DFT results

| Compound | Space group | System | Method | Strain-induced change in total energy [meV per atom] | Applied uniaxial stress (σ > 0 for tension) [GPa] |
|---|---|---|---|---|---|
| Ag2BiPO6 | R3 | +1.2% uniaxial strain along [0001] | SevenNet-l3i5 (machine-learned potential) | 0.287 | 0.586 |